Calculated properties

Task: estimate the r2SCAN result for a periodically ordered alloy containing 1 Si_N per 8 N lattice sites in GaN (No. 186) (wurtzite structure, neutral Ga8N7Si cell of symmetry P3m1, in tension along [0001], other stresses relaxed).
Answer: distance between the Ga-N neighbours that the load stretches most (at 9.6% tensile strain) 2.393 Å, distance between the Ga-N neighbours that the load stretches most (at 10% tensile strain) 2.479 Å, distance between the Ga-N neighbours that the load stretches most (at 10.3% tensile strain) 2.561 Å and distance between the Ga-N neighbours that the load stretches most (at 12.5% tensile strain) 4.018 Å